Calculated properties

amorphous 55.9SiO<sub>2</sub>·36.6GeO<sub>2</sub>·7.5Al<sub>2</sub>O<sub>3</sub> by r²SCAN+rVV10 (remark: a learned potential made the glass; this method failed its lab check; its conductivities tend to be low) => AF thermal conductivity at room temperature 0.736 W/m·K, thermal diffusivity at room temperature 0.407 mm²/s
amorphous 54.5PbO·16.4Nb<sub>2</sub>O<sub>5</sub>·24.2HfO<sub>2</sub>·4.8Bi<sub>2</sub>O<sub>3</sub> by r²SCAN+rVV10 (remark: a learned potential made the glass; this method failed its lab check; its conductivities tend to be low) => k<sub>AF</sub> (T = 600 K) 0.595 W/m·K